Simulation summary

[DFT-r2SCAN] CsK2As [Fm-3m, #225], at the lattice parameters of CsK2Sb: mean nearest-neighbour (NN) spacing = 3.744 Å, ⟨d⟩ from the As site to its 8 NNs = 3.744 Å
[DFT-r2SCAN] Hg6ZnS2Se5 [R3m, #160], +2.25% [0001]/[1-100] shear strain: mean nearest-neighbour (NN) spacing = 2.577 Å, smallest first-neighbour distance of zinc = 2.448 Å, maximum first-shell Zn–neighbour separation r_max = 2.553 Å
[DFT-r2SCAN] Ta2WN3 [P-62c, #190], at the lattice parameters of Ta2NbN3: mean nearest-neighbour (NN) spacing = 2.078 Å, ⟨d⟩ from the W site to its 6 NNs = 2.170 Å
[DFT-r2SCAN] Sc3In3Al2N8 [P2/m], -3% uniaxial strain along [010], other dimensions held: mean nearest-neighbour (NN) spacing = 2.156 Å, smallest first-neighbour distance of aluminum = 2.093 Å, maximum first-shell Al–neighbour separation r_max = 2.208 Å
[DFT-r2SCAN] BaNi2Cd [R-3m], on the lattice of BaRh2Cd: mean nearest-neighbour (NN) spacing = 2.740 Å, ⟨d⟩ from the Ni site to its 7 NNs = 2.726 Å
[DFT-HSE06] ilmenite-type nickel titanium trioxide, -1.5% strain along [0001], no Poisson relaxation (remark: not the ground state): mean nearest-neighbour (NN) spacing = 1.891 Å, smallest first-neighbour distance of titanium = 1.855 Å, maximum first-shell Ti–neighbour separation r_max = 2.079 Å
[DFT-r2SCAN] HfV2C [Cmmm, #65], at the lattice parameters of HfTi2C: mean nearest-neighbour (NN) spacing = 2.137 Å, ⟨d⟩ from the V site to its 2 NNs = 2.080 Å
[DFT-r2SCAN] PbSn2ZnTe4 [C2/m, #12], at the lattice parameters of CdSn2ZnTe4: mean nearest-neighbour (NN) spacing = 2.979 Å, ⟨d⟩ from the Pb site to its 6 NNs = 3.151 Å
[DFT-r2SCAN] Cs3RbCu2P2 [Pm], -3.6% biaxial strain in the (100) plane, other dimensions held: mean nearest-neighbour (NN) spacing = 2.861 Å, smallest first-neighbour distance of rubidium = 3.484 Å, maximum first-shell Rb–neighbour separation r_max = 3.949 Å
[DFT-r2SCAN] TaMo2N [C2/m, #12], at the lattice parameters of TaV2N: mean nearest-neighbour (NN) spacing = 2.023 Å, ⟨d⟩ from the Mo site to its 2 NNs = 2.032 Å
[DFT-HSE06] BaLaNO [R3m, #160], biaxially strained by +1.5% in the (10-10) plane, cell otherwise fixed: mean nearest-neighbour (NN) spacing = 2.600 Å, smallest first-neighbour distance of oxygen = 2.710 Å, maximum first-shell O–neighbour separation r_max = 2.786 Å
[DFT-r2SCAN] calcium zirconium trioxide [R-3c, #167], at the lattice parameters of SrZrO3: mean nearest-neighbour (NN) spacing = 2.178 Å, ⟨d⟩ from the Ca site to its 3 NNs = 2.374 Å
[DFT-r2SCAN] gamma-TaNO, -4.5% strain along [001], no Poisson relaxation: mean nearest-neighbour (NN) spacing = 1.917 Å, smallest first-neighbour distance of tantalum = 1.858 Å, maximum first-shell Ta–neighbour separation r_max = 2.286 Å
[DFT-r2SCAN] barium platinate [Cmcm, #63]: mean nearest-neighbour (NN) spacing = 2.177 Å, cell parameter a = 3.276 Å, lattice constant b = 10.82 Å, lattice parameter c = 7.774 Å, ⟨d⟩ from the Ba site to its 8 NNs = 2.695 Å
[DFT-r2SCAN] InGa4P5 [I-4m2, #119], at the lattice parameters of InGa4As5: mean nearest-neighbour (NN) spacing = 2.478 Å, ⟨d⟩ from the P site to its 4 NNs = 2.494 Å
[DFT-r2SCAN] MgLuNO [P4/mmm, #123], at the lattice parameters of MgScNO: mean nearest-neighbour (NN) spacing = 2.185 Å, ⟨d⟩ from the Lu site to its 6 NNs = 2.197 Å